vdW-DF3-opt2 gives monoclinic TlIrOCl4 (C2/m) a mass density of 6.03 g/cm³, an energy relative to competing phases of 14 meV/atom and a DOS at E_F of 0.44 per eV per atom.
r²SCAN+rVV10 predicts that monoclinic Rb2NaLuBr6 (P21/c) has a mass density of 4.27 g/cm³, an energy relative to competing phases of -12 meV/atom and a cohesive energy per atom of 3.66 eV/atom.
r²SCAN gives Pt5Se8 (C2/m) a mass density of 9.37 g/cm³, an energy relative to competing phases of 123 meV/atom, a cohesive energy per atom of 4.06 eV/atom and a DOS at E_F of 0.30 per eV per atom.
r²SCAN gives hexagonal LaAuSi (P-6m2) a mass density of 8.59 g/cm³, an energy relative to competing phases of 13 meV/atom, a cohesive energy per atom of 4.94 eV/atom and a DOS at E_F of 0.55 per eV per atom.
r²SCAN gives K4Ac7Cl25 (P21/m) a mass density of 4.23 g/cm³, an energy relative to competing phases of 2 meV/atom and a cohesive energy per atom of 4.44 eV/atom.
PBE predicts that monoclinic Lu2O3 (lutetium oxide) (C2/m) has a mass density of 8.55 g/cm³, an energy relative to competing phases of 146 meV/atom and a cohesive energy per atom of 6.92 eV/atom. In experiments on Lu2O3 (bixbyite, Ia-3), the density is 9.426 g/cm³.
r²SCAN+U+rVV10 gives lepidocrocite-type vanadium oxyhydroxide (Cmc21) a mass density of 3.78 g/cm³ and an energy relative to competing phases of 16 meV/atom. Experiment gives VO(OH) (montroseite, Pnma) a density of 4 g/cm³.
r²SCAN+U+rVV10 gives orthorhombic AgPdMoCl6 (P21212) a mass density of 4.26 g/cm³.
r²SCAN gives cubic K2NaFeF6 (Fm-3m) a mass density of 3.16 g/cm³, an energy relative to competing phases of -35 meV/atom and a cohesive energy per atom of 4.23 eV/atom.
r²SCAN gives rhombohedral Li4SnS3 (R-3m) a mass density of 2.79 g/cm³, an energy relative to competing phases of 53 meV/atom and a cohesive energy per atom of 3.50 eV/atom.
r²SCAN+D4 predicts that rhombohedral (PI3)(P4O9) (R3m) has a mass density of 2.97 g/cm³ and an energy relative to competing phases of 77 meV/atom.
r²SCAN+rVV10 gives HfBe4C3 (P-3m1) a mass density of 6.09 g/cm³, an energy relative to competing phases of 339 meV/atom, a cohesive energy per atom of 5.83 eV/atom and a DOS at E_F of 0.12 per eV per atom.